When La3Mg7In4 (Immm) is calculated with r2SCAN meta-GGA, the density is 4.67 g/cm^3, the signed distance to the hull of all other phases (positive above) is 35 meV/atom, the cohesive energy is 2.76 eV atom⁻¹ and the N(E<sub>F</sub>) is 0.42 per eV per atom.
When Ba<sub>3</sub>MoN<sub>4</sub> (Pbca, No. 61) is calculated with HSE06 hybrid DFT, the calculated smallest valence-to-conduction band separation at the same k-point is 2.80 eV.
We ran RPBE on a (010)-oriented surface of HgCd<sub>2</sub>S<sub>3</sub> (Cc, No. 9) (remark: relaxed again to a volume 9% larger than its try's) and found that its RPBE adsorption energy of H is 0.67 eV.
We ran r2SCAN meta-GGA on Y<sub>3</sub>Cu<sub>2</sub>Al<sub>7</sub> (R-3m, No. 166) and found that its bulk modulus B is 95 GPa.
When cubic antiperovskite Ni<sub>3</sub>CuN is calculated with r2SCAN meta-GGA, the magnetic moment is 0.20 Bohr magnetons per atom.
We ran r2SCAN meta-GGA on the (11-26) surface of Sr2Au6Zn3 (R-3c) (remark: on (11−26), with the saddle 0.24 eV below the gas) and found that its energy barrier for dissociating gaseous H<sub>2</sub>O on the surface (r²SCAN) is 0.00 eV.
When Li<sub>6</sub>MgGa<sub>2</sub> (R-3m, No. 166) is calculated with r2SCAN+rVV10, the crystal elongation from the Wulff construction is 1.02, the flatness of the Wulff construction is 1, the percentage area of the main crystallographic form in the equilibrium habit is 34 %, the average surface energy γ<sub>avg</sub> of the Wulff particle is 0.74 J/m², the energy of formation of a 5 nm nanocrystal is -0.100 eV atom⁻¹ and the degree of sphericity of the equilibrium crystal habit is 0.97.
We ran r2SCAN meta-GGA on Be<sub>2</sub>GeSiP<sub>4</sub> (I-4, No. 82) and found that its volume per atom is 17.1 Å^3/atom.
We ran r2SCAN meta-GGA on lead disulfide (PbS<sub>2</sub>) (I4/mcm, No. 140) and found that its density is 6.29 g/cm^3 and its signed distance to the hull of all other phases (positive above) is 44 meV/atom.
When a (11-20)-oriented surface of Co<sub>4</sub>AlGe<sub>3</sub> (R3, No. 146) is calculated with r2SCAN meta-GGA, the surface energy γ is 1.59 J/m².
When Pt3Cd (Pm-3m) is calculated with r2SCAN meta-GGA, the volume per atom is 16.1 Å^3/atom.
When the (0001) face of CePd₅As (#148) is calculated with r2SCAN meta-GGA, the surface energy γ is 1.27 J/m².
When Cs<sub>16</sub>Cu<sub>16</sub>TeSe<sub>15</sub> (Fmm2, No. 42) is calculated with HSEsol, the magnetic moment is 0.00 Bohr magnetons per atom.
We ran r2SCAN+rVV10 on a neutral Te vacancy in KYTe2 (R-3m) (Te-rich) and found that its ΔE<sub>f</sub> is 4.48 eV.
When Mn<sub>2</sub>CoRu (F-43m, No. 216) is calculated with r2SCAN meta-GGA, the largest atomic magnetic moment is 3.63 μ_B, the magnetization is 0.58 T, the magnitude of the spin polarisation P at the Fermi energy is 56 % and the energy of the lowest non-ferromagnetic order relative to the ferromagnetic state is -220 meV per magnetic atom.
When niobium monophosphide (NbP) (Fm-3m, No. 225) is calculated with r2SCAN meta-GGA, the ΔH<sub>f</sub> is -0.71 eV atom⁻¹.
We ran RPBE on a (001)-oriented surface of silver antimony ditelluride (AgSbTe<sub>2</sub>) (P4/mmm, No. 123) and found that its surface energy γ is 0.02 J/m².
When a (111)-oriented surface of Hf<sub>2</sub>CuAs (P2<sub>1</sub>/m, No. 11) is calculated with RPBE, the RPBE adsorption energy of H is -0.81 eV.
We ran r2SCAN meta-GGA on Ti<sub>2</sub>Ni<sub>3</sub>Zn (P-3m1, No. 164) and found that its density is 7.35 g/cm^3, its signed distance to the hull of all other phases (positive above) is 28 meV/atom, its cohesive energy is 4.52 eV atom⁻¹ and its N(E<sub>F</sub>) is 0.76 per eV per atom.
When a (010)-oriented surface of Ag<sub>2</sub>MgSiSe<sub>4</sub> (Pc, No. 7) is calculated with r2SCAN+rVV10, the surface energy γ is 0.37 J/m².
We ran r2SCAN meta-GGA on NaMgF3 (Pnma) and found that its density is 3.12 g/cm^3, its signed distance to the hull of all other phases (positive above) is -24 meV/atom and its cohesive energy is 4.60 eV atom⁻¹. In experiments on it, the density is 3.058 g/cm³ (neighborite, perovskite type, Pcmn, X-ray density).
When a (101)-oriented surface of Ni<sub>2</sub>TiSi (Pnma, No. 62) is calculated with r2SCAN meta-GGA (remark: on (101), with the saddle 0.86 eV below the gas), the energy barrier for dissociating gaseous H<sub>2</sub>S on the surface (r²SCAN) is 0.00 eV.
When K2NiF4-type dibarium stannate is calculated with r2SCAN+rVV10, the density is 6.66 g/cm^3, the signed distance to the hull of all other phases (positive above) is -29 meV/atom and the cohesive energy is 5.43 eV atom⁻¹. When Ba2SnO4 (I4/mmm) is measured, the density is 6.4 g/cm³ (nanostructure, experimental, nanocrystalline powder, hydrostatic in toluene).
When a (100)-oriented surface of Ti<sub>2</sub>ReIn (Fm-3m, No. 225) is calculated with r2SCAN meta-GGA, the work function is 3.38 eV.
We ran r2SCAN meta-GGA on Sc<sub>7</sub>ZrN<sub>8</sub> (P-43m, No. 215) (NM calculation) and found that its volume per atom is 11.4 Å^3/atom.
We ran r2SCAN meta-GGA on Fe2GaAl (Pmmm) and found that its calculated band gap is 0.00 eV.
We ran r2SCAN+rVV10 on Gd<sub>2</sub>Sb (I4/mmm, No. 139) and found that its largest atomic magnetic moment is 7.62 μ_B, its magnetization is 2.17 T, its magnitude of the spin polarisation P at the Fermi energy is 9 % and its energy of the lowest non-ferromagnetic order relative to the ferromagnetic state is 65 meV per magnetic atom.
We ran DD-r2SCANH on Ca<sub>2</sub>SiB<sub>2</sub>O<sub>7</sub> (P-42<sub>1</sub>m, No. 113) and found that its excess of the smallest direct bandgap over the fundamental bandgap at the DD-r2SCANH level is 0.14 eV.
When a (001)-oriented surface of Pd<sub>5</sub>TlS (P4/mmm, No. 123) is calculated with r2SCAN meta-GGA, the surface energy γ is 0.81 J/m².
When Hf<sub>2</sub>RuOs (Fm-3m, No. 225) is calculated with r2SCAN+rVV10, the bulk modulus B is 228 GPa.
When ordered Mg<sub>0.5</sub>Cd<sub>0.5</sub>O (R-3m, No. 166) is calculated with RPA on RPBE's orbitals, for r2SCAN+rVV10's lowest face, the surface energy in the random phase approximation is 0.86 J/m².
We ran r2SCAN meta-GGA on Ti<sub>4</sub>In<sub>3</sub> (P6<sub>3</sub>/m, No. 176) and found that its magnetic moment is 0.00 Bohr magnetons per atom.